DFT results

[r²SCAN] Sr2TmSbO6 (space group P2_1/c, No. 14): rms displacement along one axis at 0 K (Sr) = 0.041 Å, rms displacement along one axis at 0 K (Tm) = 0.028 Å, rms displacement along one axis at 0 K (Sb) = 0.027 Å, rms displacement along one axis at 0 K (O) = 0.059 Å
[r²SCAN] BeSeO3·H2O (space group P2_12_12_1, No. 19): rms displacement along one axis at 0 K (Be) = 0.063 Å, rms displacement along one axis at 0 K (H) = 0.132 Å, rms displacement along one axis at 0 K (Se) = 0.040 Å, rms displacement along one axis at 0 K (O) = 0.064 Å
[r2SCAN+rVV10] CrPS4 (space group P-1, No. 2): rms displacement along one axis at 0 K (Cr) = 0.046 Å, rms displacement along one axis at 0 K (P) = 0.049 Å, rms displacement along one axis at 0 K (S) = 0.056 Å
[r2SCAN+U] manganese fluoride (Mn7F16) (space group R-3, No. 148): rms displacement along one axis at 0 K (Mn) = 0.045 Å, rms displacement along one axis at 0 K (F) = 0.068 Å
[r2SCAN+U] gallium aluminum vanadium oxide (GaAl2VO6) (space group R3, No. 146): rms displacement along one axis at 0 K (Ga) = 0.035 Å, rms displacement along one axis at 0 K (Al) = 0.042 Å, rms displacement along one axis at 0 K (V) = 0.036 Å, rms displacement along one axis at 0 K (O) = 0.049 Å
[r2SCAN+rVV10] Ca4BiNTe (space group Cmcm): rms displacement along one axis at 0 K (Ca) = 0.052 Å, rms displacement along one axis at 0 K (Bi) = 0.034 Å, rms displacement along one axis at 0 K (N) = 0.059 Å, rms displacement along one axis at 0 K (Te) = 0.040 Å
[r²SCAN] Ag2Mn2GeS6 (space group C2/m, No. 12): rms displacement along one axis at 0 K (Ag) = 0.059 Å, rms displacement along one axis at 0 K (Mn) = 0.048 Å, rms displacement along one axis at 0 K (Ge) = 0.043 Å, rms displacement along one axis at 0 K (S) = 0.052 Å
[r²SCAN] InGa2CrS6 (space group C2/c): rms displacement along one axis at 0 K (In) = 0.041 Å, rms displacement along one axis at 0 K (Ga) = 0.043 Å, rms displacement along one axis at 0 K (Cr) = 0.042 Å, rms displacement along one axis at 0 K (S) = 0.053 Å
[r²SCAN] intermetallic Nb5Ga3 (space group I4/mcm, No. 140): rms displacement along one axis at 0 K (Nb) = 0.035 Å, rms displacement along one axis at 0 K (Ga) = 0.038 Å
[r²SCAN] inverse spinel MgIn2O4 (space group Imma, No. 74): rms displacement along one axis at 0 K (Mg) = 0.050 Å, rms displacement along one axis at 0 K (In) = 0.033 Å, rms displacement along one axis at 0 K (O) = 0.054 Å
[r²SCAN] palladium selenide (Pd7Se2) (space group P2_1/c, No. 14): rms displacement along one axis at 0 K (Pd) = 0.042 Å, rms displacement along one axis at 0 K (Se) = 0.042 Å
[r²SCAN] Nd(ClO4)3 (space group P6_3/m, No. 176): rms displacement along one axis at 0 K (Nd) = 0.036 Å, rms displacement along one axis at 0 K (Cl) = 0.045 Å, rms displacement along one axis at 0 K (O) = 0.071 Å